r²SCAN predicts that monoclinic Sr3Al2Sn4 in C2/m, #12 has a volume per atom of 30 Å³ per atom.

HSE12 gives the (001) surface of Gd2S3 in Pnma (7.5 Å film) an ionization potential (IP) of 7.6 eV.